When the reaction Ir(EtCp)(cod)* + O* → Ir(cyclo[CCH2CH2CHCHCH2CH2CH])(EtCp)* + OH* on Ir(211) precovered with 7.7 O per nm² (1.82 nm² cell, cod: 1,5-cyclooctadiene) is calculated with r2SCAN+rVV10//rev-vdW-DF2 (remark: the same calculation in rev-vdW-DF2 missed its lab check on clean surfaces' barriers; the clean surface was searched harder than the layer; it binds differently on the clean surface; the clean surface's cell may differ in width), the ΔEa,app (covered − clean), with gas-phase reference states is 4.13 eV.

We ran RPBE//rev-vdW-DF2 on the elementary step N2H4* + F* ⟶ NH2NH* + HF* on F-precovered Mo(321) at 10.8 F per nm² (1.11 nm² surface supercell) (remark: it binds differently on the clean surface) and found that its ΔEa,app (covered − clean), with gas-phase reference states is 1.94 eV.

When the reaction HCOOH* → COOH* + H* on Rh(211) precovered with 1.7 (Cp) per nm² (1.78 nm² cell) is calculated with optB88-vdW//rev-vdW-DF2 (remark: the same calculation in rev-vdW-DF2 missed its lab check on clean surfaces' barriers; the barrier may be too high, as the path starts above the reactants' lowest state; the layer rearranges into a higher form than its reference, and a lower one may exist; the search may have missed a lower arrangement of the layer; the saddle is mainly another motion than the bond's breaking; the clean surface's cell may differ in width), the ΔEa,app (covered − clean), with gas-phase reference states is 0.28 eV.

When the reaction Ru(CH2CHCHCH2)(PhEt)* → Ru(CH2CHCHCH)(PhEt)* + H* on Ru(10-15) precovered with 5.9 O per nm² (1.69 nm² cell, PhEt: ethylbenzene) is calculated with RPBE//rev-vdW-DF2 (remark: the layer rearranges into a higher form than its reference, and a lower one may exist; the search may have missed a lower arrangement of the layer; it binds differently on the clean surface), the ΔEa,app (covered − clean), with gas-phase reference states is 1.72 eV.